compound; symmetry; functional; result
La3Mg2Pt3In; Amm2; DFT (r2SCAN); "mean Bader charge on lanthanum atoms 1.44 e; mean Bader charge on magnesium atoms 1.40 e; mean Bader charge on platinum atoms -2.33 e; mean Bader charge on indium atoms -0.13 e"
Rb2YGaCl6; R-3; r2SCAN+rVV10; "Cl 3p orbital occupancy per atom 5.5; occupied Cl 3p band center relative to the valence band maximum -2.46 eV"